VASP (PBEsol) gives GaP doped with magnesium to a concentration of 1.2×10¹⁵ cm⁻³ at a strain of +0.52% (remark: the next with an even envelope) an energy difference between the ground state and the next level of 27.2 meV.

effective-mass theory with HSE06 parameters and dopant level predicts that a crystal of GaAs strained to +0.52% and doped with 2×10¹³ germanium atoms per cubic centimeter (remark: the next with an even envelope) has an energy difference between the ground state and the next level of 20.7 meV.

VASP (PBEsol) predicts that boron-doped silicon (1×10¹⁵ dopant atoms/cm³) subjected to +0.35% strain (remark: the next with an even envelope) has an energy difference between the ground state and the next level of 23.6 meV.

VASP (PBEsol) predicts that Si with 8×10¹⁵ cm⁻³ Ga at +0.4% strain (remark: the next with an even envelope) has an energy difference between the ground state and the next level of 27.0 meV.

VASP (PBEsol) predicts that Cd-doped GaP (3×10¹⁶ cm⁻³) under +0.32% strain (remark: the next with an even envelope) has an energy difference between the ground state and the next level of 16.3 meV.

effective-mass theory with HSE06 parameters and dopant level gives Si with 9×10¹⁴ cm⁻³ Al at +0.36% strain (remark: the next with an even envelope) an energy difference between the ground state and the next level of 26.3 meV.